Simulation summary

At the r2SCAN+SOC level, MgHgI<sub>2</sub> (P6<sub>3</sub>/mmc) shows a formation energy per atom of -0.93 eV/atom.
At the r2SCAN-L level, Ta<sub>3</sub>W<sub>3</sub>SiGe<sub>2</sub> (P-6) shows a formation energy per atom of -0.16 eV/atom.
According to LDA, the (100) face of AgSbSe<sub>3</sub> (C2/m) (20.4 Å thick) has a vacuum work function of 5.51 eV.
In the lab, V2O5 (Pmmn) shows a band gap of 2.23 eV. According to HSE06, divanadium pentoxide (V<sub>2</sub>O<sub>5</sub>) (Cc) has a calculated widest DOS gap near the Fermi level E<sub>F</sub> of 2.982 eV and a calculated HOMO-LUMO gap of 2.982 eV.
According to optPBE-vdW, the (010) surface of Sc4GaN5 (Immm) (8.9 Å film) has an E<sub>vac</sub> − E<sub>VBM</sub> of 4.08 eV.
At the HSE06 level, strontium selenite (SrSeO<sub>3</sub>) (Pnma) shows a calculated energy gap of 5.38 eV.
According to HISS, the (001) face of BaAg<sub>2</sub>GeS<sub>4</sub> (I222) (11.9 Å thick) has an EA of 3.21 eV.
According to r²SCAN, Ge substituting for Al (next to 8 Ni) in Ni3CuAl4 (Pmmm) (1 in 16) has an energy of substitution of 1.29 eV.